Calculated properties

formula & symmetry & case & functional & remark & result \\
\hline
Ba₃In₂P₄ & C2/m, no. 12 & - & DFT (r2SCAN) & - & hole mass (harmonic mean over directions) 0.486 m_e \\
ordered CuAlTe₀.₅Se₀.₅S & P1, no. 1 & - & DFT (PBEsol) & - & hole mass (harmonic mean over directions) 0.415 m_e; energy of mixing from CuAlSeS and CuAlTeS in the P-4 structure 4.624 meV/atom \\
ordered AgGaS₀.₅Se₁.₅ & C2, no. 5 & - & WC & - & hole mass (harmonic mean over directions) 0.220 m_e \\
ZrSnS4 & C2/c & sheet, 1 layer & rev-vdW-DF2 & - & hole mass (harmonic mean over directions) 0.460 m_e \\
strontium metavanadate & C2/m, no. 12 & - & PBEsol+U & - & hole mass (harmonic mean over directions) 1.560 m_e \\
ordered WSSe₀.₅Te₀.₅ & Cm, no. 8 & two-dimensional (2D) nanosheet, thickness of 2 layers & rev-vdW-DF2 & - & hole mass (harmonic mean over directions) 2.207 m_e \\
Tl₄ZrSe₄ & C2/m, no. 12 & - & rev-vdW-DF2 & doubtful & hole mass (harmonic mean over directions) 0.486 m_e \\
AgHg₂AlS₄ & Ama2, no. 40 & - & r²SCAN+D3(BJ) & - & hole mass (harmonic mean over directions) 0.319 m_e \\
ordered HfS₀.₂Se₁.₈ & Cm, no. 8 & - & r²SCAN+D3(BJ) & - & hole mass (harmonic mean over directions) 0.564 m_e \\
Rb2PdO2 & Cmc21 & - & r²SCAN-L & - & hole mass (harmonic mean over directions) 2.299 m_e \\
TiVCoAl & F4̄3m, no. 216 & - & DFT (r2SCAN) & - & hole mass (harmonic mean over directions) 0.631 m_e; largest spin moment on one atom 2.391 μB \\
RbAgI₂ & I4̄m2, no. 119 & - & DFT (PBEsol) & - & hole mass (harmonic mean over directions) 0.569 m_e; shear modulus (Hill average) 6.38 GPa; Young's modulus (Hill average) 17.20 GPa; elastic constant C11 29.57 GPa; elastic constant C12 9.38 GPa \\
Ti2Pt2S6TeSe & P1 & - & HSE06+D3(BJ) & - & hole mass (harmonic mean over directions) 0.624 m_e \\
CsAgTeCl₆ & P312, no. 149 & - & hybrid DFT (HSE06) & doubtful & hole mass (harmonic mean over directions) 7.315 m_e \\
NaLi3NpO5 & Cm & - & HISS & - & hole mass (harmonic mean over directions) 1.822 m_e; largest spin moment on one atom 0.936 μB; energy of mixing from Na4NpO5 and Li4NpO5 in the I4/m structure 29.91 meV/atom \\
ordered LaAl₀.₂₅Ga₀.₇₅O₃ & P1̄, no. 2 & - & DFT (PBEsol) & doubtful & hole mass (harmonic mean over directions) 1.771 m_e \\